Compound & Symmetry & System & Theory & Remark & Result \\
\hline
HfIn3N4 & Pm-3m & - & DFT-PBEsol & without LO-TO splitting & highest zone-center phonon frequency 464 cm-1 \\
Zn3TeN4 & I-42m & - & r2SCAN+D3(BJ)+SOC & - & hole mass (harmonic mean over directions) 0.330 m_e \\
Ti4N3 & Cmmm & -1.5% uniaxial strain along [010] & DFT-r2SCAN & - & density of states within about 0.2 eV of the Fermi level 0.493 states/eV per atom; energy relative to the unstrained cell 2.249 meV/atom; uniaxial stress, positive in tension -4.587 GPa \\
Cd4Co & I4/m & (001) in-plane biaxial strain of +0.75% & HSEsol & - & theoretical band gap 0.00 eV \\